Simulation summary

[BEEF-vdW] TaV5Rh2 (P-4m2), neutral Rh-on-V antisite (site 1 of 2), 32-atom cell, from the pure elements (remark: doubtful: it includes the strain energy of another functional's geometry): defect formation energy = -0.16 eV
[DFT-LDA] GeIn4S3 (I4/mmm), neutral indium-site vacancy (next to 1 Ge and 5 S), relative to the pure elements, supercell of 32 atoms (remark: doubtful: it includes the strain energy of another functional's geometry): defect formation energy = 0.82 eV
[DFT (PBEsol)] ordered Sn0.25Ge0.375Si0.375 (Amm2), neutral germanium on the tin site, relative to the pure elements, supercell of 32 atoms: defect formation energy = -0.22 eV
[HSE06 hybrid DFT] Au3Pt (Pmmm), neutral gold-site vacancy (next to 10 Au and 2 Pt), 32-site supercell, μ_Pt at the Pt-rich limit (remark: doubtful: it includes the strain energy of another functional's geometry): defect formation energy = 0.99 eV
[r²SCAN+SOC] CuPt4Se8 (R-3m), neutral copper on the selenium site (3-fold site), relative to the pure elements, supercell of 26 atoms (remark: doubtful: it includes the strain energy of another functional's geometry): defect formation energy = 2.28 eV
[MACE-MPA-0 (machine-learned potential)] NSc2Sn (P6_3/mmc), neutral tin self-interstitial, relative to the pure elements, supercell of 32 atoms (remark: doubtful): defect formation energy = 4.91 eV
[r2SCAN meta-GGA] Ga4Ir3RuY2 (P-4m2), neutral gallium-site vacancy (site 2 of 3), relative to the pure elements, supercell of 30 atoms: defect formation energy = 1.47 eV
[SevenNet-0 (machine-learned potential)] ordered Ba0.5Sr0.5Pt4B (P6/mmm), neutral platinum-site vacancy (13-fold site), relative to the pure elements, supercell of 36 atoms: defect formation energy = 1.37 eV
[DFT (PBEsol)] CuGaO6Sn2 (R3), neutral copper on the gallium site, relative to the pure elements, supercell of 40 atoms (remark: doubtful: a missing or small moment may come from starting with too little spin, or none): defect formation energy = 3.08 eV
[DFT-LDA] C3N5Zr8 (Cm), neutral carbon-site vacancy (site 3 of 3), relative to the pure elements, supercell of 48 atoms (remark: doubtful: it includes the strain energy of another functional's geometry): defect formation energy = 1.28 eV
[DFT (PBEsol)] HfN3Zr2 (P-6m2), neutral zirconium-site vacancy (site 3 of 3), relative to the pure elements, supercell of 48 atoms (remark: doubtful): defect formation energy = 4.49 eV
[PET-OMAD-S (machine-learned potential)] Ga5IrZr3 (P31m), neutral iridium on the zirconium site, relative to the pure elements, supercell of 27 atoms: defect formation energy = 2.28 eV
[r²SCAN+SOC] ordered Sn0.375Si0.125Ge0.5 (Cm), neutral germanium-site vacancy (site 1 of 8), relative to the pure elements, supercell of 48 atoms (remark: doubtful: it includes the strain energy of another functional's geometry): defect formation energy = 2.78 eV
[TM] Au4In2Sb (P2_1/m), neutral gold-site vacancy (10-fold site), relative to the pure elements, supercell of 28 atoms (remark: doubtful: it includes the strain energy of another functional's geometry): defect formation energy = 0.87 eV
[r2SCAN meta-GGA] ordered LaPt2Sn0.5Si1.5 (P-4m2), neutral platinum on the lanthanum site, relative to the pure elements, supercell of 30 atoms (remark: doubtful: it includes the strain energy of another functional's geometry): defect formation energy = 4.57 eV
[r2SCAN meta-GGA] TiAlTa2C4 (P2/m), neutral Ta-on-Ti antisite, 32-atom cell, from the pure elements (remark: doubtful): defect formation energy = 0.67 eV
[PET-OMat-S (machine-learned potential)] Pb3SnS4 (P21/m), neutral S vacancy (next to 5 Pb and 1 Sn), 32-atom cell, from the pure elements: defect formation energy = 2.09 eV
[r2SCAN meta-GGA] Ag3AuY4 (P4/mmm), neutral yttrium on the gold site, relative to the pure elements, supercell of 32 atoms: defect formation energy = 3.34 eV
[SevenNet-0 (machine-learned potential)] CoCr2 (I4/mmm), neutral chromium-site vacancy, 27-site supercell, μ_Co at the Co-rich limit: defect formation energy = 1.13 eV
[rVV10] HfPtS8Sn2 (P3m1), neutral tin-site vacancy (site 1 of 2), relative to the pure elements, supercell of 36 atoms: defect formation energy = 2.97 eV
[HSE06 hybrid DFT] ordered Cs1.5Rb0.5CuP (Pm), neutral rubidium-site vacancy, relative to the pure elements, supercell of 32 atoms (remark: doubtful: it includes the strain energy of another functional's geometry): defect formation energy = 0.92 eV
[rev-vdW-DF2] AgAl2MgSr (Imm2), neutral aluminum-site vacancy (5-fold site), relative to the pure elements, supercell of 25 atoms (remark: doubtful: it includes the strain energy of another functional's geometry): defect formation energy = 1.06 eV
[vdW-DF-C09] ordered In0.5Ga0.5P0.5As0.5 (R3m), neutral gallium-site vacancy (site 4 of 4), relative to the pure elements, supercell of 48 atoms (remark: doubtful: it includes the strain energy of another functional's geometry): defect formation energy = 3.32 eV
[HSE06 hybrid DFT] Ir3PtSi4Y2 (P-4m2), neutral platinum on the silicon site (site 3 of 3), relative to the pure elements, supercell of 30 atoms (remark: doubtful: it includes the strain energy of another functional's geometry): defect formation energy = 2.21 eV
[DFT (PBEsol)] Ag4Al3La2Zn (C222), neutral lanthanum on the aluminum site (5-fold site), relative to the pure elements, supercell of 30 atoms: defect formation energy = 1.37 eV
[r2SCAN meta-GGA] PtAlO4 (I41md), neutral Al vacancy, 24-atom cell, from the pure elements: defect formation energy = 12.78 eV
[HSE06 hybrid DFT] Ag5Pt7 (C2/m), neutral platinum-site vacancy (next to 6 Ag and 6 Pt), 36-site supercell, μ_Ag at the Ag-rich limit (remark: doubtful: it includes the strain energy of another functional's geometry): defect formation energy = 1.66 eV
[SOGGA11] ordered In0.125Ga0.625Al0.25P (Pm), neutral indium on the gallium site (site 4 of 5), relative to the pure elements, supercell of 32 atoms (remark: doubtful: it includes the strain energy of another functional's geometry): defect formation energy = 0.60 eV
[HSE06+D3(BJ)] Mo2NbReS8 (Imm2), neutral sulfur self-interstitial, relative to the pure elements, supercell of 24 atoms (remark: doubtful: it includes the strain energy of another functional's geometry): defect formation energy = 1.93 eV
[r2SCAN meta-GGA] Fe2RuZr3 (P4/mmm), neutral ruthenium-site vacancy, relative to the pure elements, supercell of 24 atoms (remark: doubtful): defect formation energy = 2.23 eV
[DFT (PBEsol)] Ag2Al2Ba (P4/nmm), neutral oxygen interstitial, relative to the pure elements, supercell of 30 atoms: defect formation energy = -3.87 eV
[vdW-DF3-opt1] Rh3Cu (P-6m2), neutral Rh vacancy (next to 3 Cu and 9 Rh), 36-atom cell, Cu-rich (remark: doubtful: it includes the strain energy of another functional's geometry): defect formation energy = 1.90 eV